We ran RS-DDH on a zinc substitutional on lithium in LiFeSiO₄ in #7 (1 out of 4) and found that its calculated largest gap near EF is 1.834 eV, its calculated HOMO-LUMO gap is 1.276 eV, its net spin magnetization integrated over the cell is 19 μB and its largest on-site spin moment is 4.061 μB. When the (100) surface of MgTiO3 in P-1 (5.0 Å film) is calculated with DFT-r2SCAN, the electron affinity (EA) is 2.01 eV. We ran PET-OMat-S (machine-learned potential) on intermetallic BaAuZnGa₂ in #119 and found that its atomic volume is 23.3 Å3/atom. We ran DFT-HSE06 on intermetallic Ni₄Au₃In₂ in #12 and found that its N(E) within ~0.4 eV of EF is 0.334 states/eV per atom. We ran DFT-PBEsol on intermetallic Ag₃Al in #12 (remark: doubtful: it relaxed to a cell whose proportions differ from the given one's by over 8%) and found that its formation energy per atom is -0.09 eV/atom. When WSTe in #38 is calculated with r2SCAN+D3(BJ), the ρ_calc is 8.900 g/cm3, the mean distance to the closest neighbouring atom is 2.569 Å and the mean nearest-neighbour (NN) distance of tellurium for a coordination number of 3 is 2.693 Å. We ran DFT (LDA) on the (101̄0) intermetallic Ca₂Mg₆Y surface in #191 (7.9 Å thin film) and found that its WF is 3.36 eV. We ran DFT-r2SCAN on a bismuth substitutional on cadmium in MgCdSi₂P₄ in #82 (1 out of 4) and found that its substitutional energy is 2.61 eV. We ran TASK on the chromium tungsten osmium sulfide Cr₃W₃Os₂S₈ in #1 and found that its N(E) within ~0.4 eV of EF is 0.398 states/eV per atom. When Cu substituting for Mg in Mg2AuIn in P4/mmm (1 in 16) is calculated with optB88-vdW, the N(E) within ~0.4 eV of EF is 0.336 states/eV per atom. We ran optB88-vdW on a thin film exposing the (110) face of intermetallic MgAuIn (~9 Å thick, outermost Au replaced by Hg) and found that its WF is 4.28 eV. When a neutral vacancy on the selenium sublattice (site 1 of 3) in Pb₆Se₅Te in #12 (calculated in a cell of 36 atoms) is calculated with DFT-HSE06 (remark: doubtful), the calculated largest gap near EF is 0.313 eV.